First-principles data

formula & symmetry & case & theory & remark & result \\
\hline
amorphous InGaZnO4 (cooled at 3 K/ps) & - & O atom (bonded to 2 In and 1 Ga; 3.02 Å from the defect) at an O vacancy (charge 0; the missing O was bonded to 2 In and 2 Zn; nearest metals In at 1.9 Å, In at 1.9 Å, Zn at 2.2 Å, Zn at 2.3 Å and Ga at 3.4 Å) & HSE06 on r2SCAN geometries & such values missed their lab check; a learned potential made the glass & electric quadrupole coupling constant C_Q of the O-17 nucleus 5.34 MHz \\
wurtzite GaN & P63mc & O on N's site next to a vacancy of Ga, net spin 2 μB at charge 0 and 1 μB at charge -1 & HISS + one-dimensional multiphonon theory with HSE06 coupling & the spin is unsure; from an extrapolated curve; other routes probably dominate; such values missed their lab check badly, and real capture can be far faster & direct multiphonon electron capture cross-section at 300 K, charge state 0 1.6e-24 cm²; direct MPE hole capture cross section at 300 K (initial charge -1) 1.5e-18 cm² \\
transition state of the gas-phase oxidative addition Ir(EtCp)(CO) + CH3OH → IrH(CH3O)(EtCp)(CO) & - & singlet reaction channel & ωB97X-D3(BJ) & - & absolute value of the imaginary frequency 1318 1/cm; sum of Hirshfeld charges on the atoms of the first reactant 0.06 e \\
clean Si$_{0.5}$Ge$_{0.5}$(100)-p(2×2) with buckled dimers & - & surface Ge atom (bonded to Si and 2 Ge, and to Hf of the adsorbate; 0.2 Å below the adsorbate-free surface's top heavy atom) beside intact adsorbed HfCp(NMe2)3, areal coverage of 0.82 per square nanometer & r2SCAN ΔSCF on r2SCAN+rVV10 geometries & its lab check passed, but had no case like this; one random arrangement of the alloy; partly dissociated, with a bond stretched by over 18%; a 3p hole stands in for the 3d one; at best metastable, as a reacted form is lower & Ge 3d5/2 core-level binding energy (CLBE, from the surface's pre-adsorption vacuum level, aligned to one measured peak) 33.51 eV; Ge 3d5/2 core-level shift with respect to the substrate line -0.41 eV; Ge 3d5/2 XPS shift due to initial-state effects, measured from the substrate's own peak -0.38 eV; relaxation contribution to the Ge 3d5/2 chemical shift with respect to the substrate peak -0.03 eV \\
wurtzite aluminum nitride & P6$_3$mc & vacancy-silicon pair (V$_{Al}$–Si$_{Al}$), net spin moment: 2 μB for charge 0, 1 μB for charge -1 & DFT (r2SCAN) & such barriers missed their lab check, and real ones can be far lower & Marcus hole-capture barrier, q = -1 0.49 eV \\
amorphous In-Zn oxide (In:Zn = 5:1) & - & O atom (bonded to 2 In and 1 Zn at 1.99 to 2.09 Å), defect-free, quenched sample 3 & HSE06 on r2SCAN geometries & such values missed their lab check; a learned potential made the glass & electric quadrupole coupling constant C_Q of the O-17 nucleus 3.81 MHz \\
Ca at the coincidence boundary between Mo (001) and TiN (001) & - & 0.79 nm² of interface per solute atom, surface cell ratio 8:9, relative rotation 45°, residual TiN strain -0.7% / -0.7% & RPBE & the same calculation in r2SCAN missed its lab check; an idealized interface, with no sites tried inside the TiN & free-surface minus interface segregation energy per solute atom (Rice-Wang, negative = embrittling), with the solute on the Mo fracture surface -2.00 eV \\
amorphous mixed oxide of indium, gallium and zinc in the atomic proportions 1:3:6 & - & O atom (bonded to 1 Ga and 3 Zn; 3.57 Å from the defect) at an O vacancy holding two H (charge +2; as one H on metal and a hydroxyl; the missing O was bonded to 1 Ga and 3 Zn; nearest metals Ga at 1.6 Å, Zn at 2.1 Å, Zn at 2.1 Å, Zn at 2.6 Å and In at 3.4 Å) & DFT (r2SCAN) & such values missed their lab check; a learned potential made the glass & electric quadrupole coupling constant C_Q of the O-17 nucleus -2.08 MHz; electric-field-gradient (EFG) asymmetry η 0.37 \\
non-crystalline Ga-Zn oxide of metal composition Ga:Zn = 1:2 & - & O atom (bonded to 1 Ga and 2 Zn at 1.87 to 2.06 Å), non-defective cell, melt-quench realization 7 & HSE06 on r2SCAN geometries & such values missed their lab check; a learned potential made the glass & electric quadrupole coupling constant C_Q of the O-17 nucleus -3.24 MHz \\
Pt(CH$_2$CHCH$_2$)$_2$* + O* → Pt(CH$_2$CHCH$_2$)* + CH$_2$CH(CH$_2$)O* on Pt(111) & - & - & harmonic transition-state theory on optB88-vdW//rev-vdW-DF2 & the same calculation in rev-vdW-DF2 missed its lab check on barriers; a much lower path may exist; only an estimate, as no saddle converged & log₁₀(k$_1$/s⁻¹), forward step, per site with θ = 1 for each adsorbed reactant, T = 200 °C -8.1; log₁₀(k$_1$/s⁻¹), forward step, per site with θ = 1 for each adsorbed reactant, T = 300 °C -3.9; log₁₀(k$_1$/s⁻¹), forward step, per site with θ = 1 for each adsorbed reactant, T = 400 °C -0.9; log10 of the backward rate constant in site⁻¹ s⁻¹ at 300 °C and unit coverages -3.4 \\
an extra F atom in amorphous Ru72B28 & - & mean over cells, without zero-point energy & RPBE on rescaled r2SCAN geometries & not checked against measurements; a most stable site has a host atom moved to another place, and a lower one may have been missed; a site's energy may be too low, if the glass itself settled; for H in metallic glasses such barriers are mostly above the measured ones; a learned potential made the glass & energy barrier to diffusion E$_{diff}$ 2.13 eV \\
beta-gallium oxide & C2/m & lithium-iron pair (Li$_{Ga}$–Fe$_{Ga}$), charge -2, spin 5/2, on the Ga site with 6 O at a mean 2.00 Å and the Ga site with 6 O at a mean 2.00 Å, about C1 symmetry, nucleus: Fe with 6 O at 1.86 to 2.24 Å, part of the defect and with the most spin & hybrid DFT (HSE06) & - & ∫(ρ↑ − ρ↓) dV over the atom's Voronoi cell 4.277 electrons; atomic s spin population ρ$_s$ (PAW sphere) 0.012 electrons; p contribution to the site's PAW-sphere spin magnetisation 0.026 electrons; d-projected spin magnetization within the atom's PAW sphere 4.201 electrons \\
W & Pm-3n & Sn migration by the vacancy mechanism, on W's site, paired with a vacancy of W & DFT (r2SCAN) & - & tin Bader net charge in the minimum-energy state 0.15 e; μ(Sn) in the lowest-energy state 0 μB; defect-induced volume change upon relaxation, lowest-energy state -3.5 Å³; shortest Sn–W interatomic distance in the most stable configuration 2.76 angstrom \\
amorphous In-Ga oxide (In:Ga = 1:5) & - & O atom (bonded to 3 Ga; 3.40 Å from the defect) at interstitial H (charge -1; as H on metal; nearest metals Ga at 1.7 Å, In at 1.8 Å, Ga at 2.3 Å, In at 2.8 Å and Ga at 3.6 Å) & DFT (r2SCAN) & such values missed their lab check; a learned potential made the glass; usually not the lowest form at this charge & electric quadrupole coupling constant C_Q of the O-17 nucleus 6.01 MHz; electric-field-gradient (EFG) asymmetry η 0.36 \\
the reaction Ti(N(CH3)2)2Cl2* → Ti(CH3NCH2)(N(CH3)2)Cl2* + H* on Si-terminated C54-TiSi2(111) precovered with 17.6 Ti per nm² & - & 1.36 nm² cell & optB88-vdW//rev-vdW-DF2 & the same calculation in rev-vdW-DF2 missed its lab check on clean surfaces' barriers; the program warned about an electronic state; an adsorbed state may be short-lived; it may split as it lands & forward activation barrier from the adsorbed reactant 0.53 eV \\
ZrSe$_2$-supported SnSSe layer (S-Sn-Se bottom to top) in AbC AbC registry & - & registry given bottom first, anions in caps, strained to a shared lattice constant a & HSE06 on r2SCAN+rVV10 geometries & not checked against measurements & calculated band gap 0.9 eV \\